DFT results

Ir(MeCp)(cod) adsorbed on Ir(111) precovered with 0.6 (MeCp) per nm², 1.61 nm² cell, cod: 1,5-cyclooctadiene; rev-vdW-DF2 (remark: this method missed its lab check on clean surfaces; it binds differently on the clean surface); change in adsorption energy from the clean surface (positive if weaker) 0.14 eV
NH2NH adsorbed on Ru(0001) precovered with 1.3 PhEt per nm², 1.59 nm² cell, PhEt: ethylbenzene; rev-vdW-DF2 (remark: this method missed its lab check on clean surfaces; the clean surface's cell may differ in width); change in adsorption energy from the clean surface (positive if weaker) 0.33 eV
NH3 adsorbed on NH-precovered Rh(111) with 7.9 NH per nm², in-plane cell area 1.01 nm²; RPBE//rev-vdW-DF2 (remark: the same calculation in rev-vdW-DF2 missed its lab check on clean surfaces; it binds differently on the clean surface); change in adsorption energy from the clean surface (positive if weaker) 0.56 eV
BH2 adsorbed on (CH3)3CN-precovered Mo(110) with 2.9 (CH3)3CN per nm², in-plane cell area 1.75 nm²; r2SCAN+rVV10//rev-vdW-DF2 (remark: the same calculation in rev-vdW-DF2 missed its lab check on clean surfaces; the clean surface's cell may differ in width); change in adsorption energy from the clean surface (positive if weaker) 0.08 eV